Simulation summary

Formula, Symmetry, Case, Functional, Remark, Result
H* on Mo(110) with 6.8 pre-adsorbed N* per nm², -, slab cell with a surface area of 1.75 nm², r2SCAN+rVV10//rev-vdW-DF2, the same calculation in rev-vdW-DF2 missed its lab check on clean surfaces, formation energy relative to H₂(g) -0.66 eV
2H-tungsten diselenide, -, Sn_Se center, r2SCAN+rVV10 with HSE06 band edges, -, zero-phonon line (ZPL) for electron capture at q = 0 0.85 eV; Franck–Condon relaxation energy on electron trapping by the 0 charge state 0.14 eV; mean energy of the phonons coupled to electron capture by a center of charge 0 18 meV; lower bound on the HR factor for electron capture at charge 0 7.8; classical electron capture barrier ΔEb (initial charge 0) 0.90 eV; emission FWHM at 300 K for electron capture in charge state 0 0.20 eV
MoBr₂⁻ formation by electron attachment to gas-phase MoBr₃ with loss of a neutral bromine atom, -, -, B2GP-PLYP-D3(BJ)//ωB97X-D3(BJ), not checked against measurements, thermodynamic threshold (T = 0 K) 0.86 eV
gas-phase ligand-exchange reaction In(CH₃)₃ + Si₂H₆ → InH(CH₃)₂ + CH₃SiH₂SiH₃, -, -, ωB97X-D3(BJ), -, activation entropy ΔS‡ at 298 K and 1 bar for the singlet pathway from isolated reactants -179.6 J/(mol K); ZPE correction to the singlet barrier height measured from the isolated reactants 8.8 kJ mol⁻¹
"HCl adsorbed at the fluorinated (10-10) face of wurtzite ZnO, 11.9 F per square nanometre", -, "coverage 0.75 per nm², reacted: split into Cl (on Zn) and H (on O), 1 Cl-H bond opened", ωB97M-V//r2SCAN+rVV10, "not checked against measurements; the surface is metastable, as it has a lower form; other products may be lower", "reactive chemisorption energy, gas-phase reference (negative = exothermic) -1.72 eV"
4H-silicon carbide, P6₃mc, "N_C–O_C complex, ground-state configuration in each charge state", HSE06, its two charges lie on unlike sites or axes; not checked against measurements, "thermodynamic transition level ε(+1/-1) relative to the valence band maximum at a hydrostatic volumetric strain of -1.5% 2.898 eV; thermodynamic transition level ε(+1/-1) relative to the valence band maximum at a hydrostatic volumetric strain of +1.5% 2.811 eV; defect level E(+1/-1) − Ev, (001) biaxial strain of -2% 2.957 eV; defect level E(+1/-1) − Ev, (001) biaxial strain of +2% 2.496 eV; thermodynamic transition level (+1/-1) relative to the valence band maximum, uniaxial stress along [100] giving -1% strain, energetically preferred orientation 2.853 eV; thermodynamic transition level (+1/-1) relative to the valence band maximum, uniaxial stress along [100] giving +1% strain, energetically preferred orientation 2.824 eV"
an interstitial O2 molecule in amorphous InGaZnO4 of low density (5.53 g/cm³), -, "at a site beside a void where it rests at charge 0 as a triplet O2 molecule, with O bonded to no metal, and O bonded to no metal, Fermi level at the conduction band minimum, against O2 gas", r²SCAN, "a learned potential made the glass; not checked against measurements, and a related check on crystals missed; without dispersion; one site in one model", formation energy of the defect in the 0 charge state 0.25 eV; formation energy of the defect in the -2 charge state -0.60 eV
Y-substituted polar orthorhombic ZrO₂ with Y on 6.25% of cation sites and 1.56% of the O sites vacant to compensate it, -, "(001) film, -2% biaxial strain, Zr₃₀Y₂O₆₃ SQS cell, homogeneous polarization switching with polar and spacer layers interchanged", r2SCAN+rVV10, -, mean anion displacement relative to the cations 0.549 angstrom; anion effective charge Z_eff averaged over its displacement -2.05 e
electron-attachment-induced H₂O loss from gas-phase SnF₄(OH₂) giving SnF₄⁻, -, -, PBE0-D3(BJ)//ωB97X-D3(BJ), not checked against measurements, thermodynamic threshold (T = 0 K) -1.81 eV
tetragonal SnO₂ (P42/mnm) with 3.12% of the O atoms replaced by Br (1.7×10²¹ cm⁻³), -, "periodic array of neutral dopants, at the undoped r2SCAN lattice, site symmetry m, no spin-orbit coupling", r²SCAN, "the same calculation in HSE06 missed its lab check; another form is close in energy, and other methods may prefer it", c-axis electron conductivity mass of the pristine host under equivalent rigid-band n-type doping 0.399 m₀; basal-plane (⊥ c) electron conductivity mass of the pristine host under equivalent rigid-band n-type doping 0.489 m₀
bare Cu(111), -, "ordered monolayer of the thiol C6H5F9S (R-SH → RS* + ½ H2, R = 1H,1H,2H,2H-perfluorohexyl), 2.6 molecules per nm², 1 per cell", rev-vdW-DF2, without the metal adatoms that real thiolates bind, number of tail bonds in the gauche conformation 0 per cell; average number of bonds to the surface 3 per molecule; mean molecule–substrate sulfur–copper bond distance 2.44 angstrom
"In-Ga-Zn oxide (amorphous, 2:1:3 metal atomic ratio)", -, "O atom (bonded to 1 In, 1 Ga and 2 Zn; 2.83 Å from the defect) at an O vacancy (charge 0; the missing O was bonded to 1 In, 2 Ga and 1 Zn; nearest metals Ga at 1.5 Å, In at 1.9 Å, Zn at 2.0 Å, Ga at 2.4 Å and In at 3.2 Å)", HSE06 on r2SCAN geometries, such values missed their lab check; a learned potential made the glass, ¹⁷O NMR quadrupolar coupling parameter C_Q 2.09 MHz